First-principles data

Cu₂ZnGeTe₂S₂(31-1) surface in C2, #5; r2SCAN+rVV10 (remark: may be polar); surface energy 0.58 J/m²
Zr₆Ru₇Al₁₆(311) surface in Fm-3m, #225; r2SCAN; surface energy 2.04 J/m²
Cs₂SrP₂O₇(100) surface in C2/c, #15; r2SCAN+rVV10 (remark: perhaps lowered by a distortion); surface energy 0.75 J/m²
Zr₄AlGe(101) surface in I422, #97; r2SCAN; surface energy 1.89 J/m²
Ag₂HgSiSe₂S₂(100) surface in C2, #5; r2SCAN; surface energy 0.26 J/m²
Ca4Ti3SnSi4O20 in P-1, (11-2) surface; r2SCAN; surface energy 0.80 J/m²
BaZnO2 in P3121, (10-10) surface; r2SCAN; surface energy 0.98 J/m²
D024 TiNi₃(10-10) surface, spin polarization neglected; r2SCAN; surface energy 2.65 J/m²
Sr₂Nb₂O₇(100) surface in P-1, #2; r2SCAN; surface energy 0.57 J/m²
Sc₃O₂N(010) surface in Immm, #71; r2SCAN; surface energy 1.34 J/m²
HfRhSi in Pnma, (101) surface; r2SCAN; surface energy 2.27 J/m²
Sr2GaSbO6 in I4/m, (100) surface; r2SCAN; surface energy 1.39 J/m²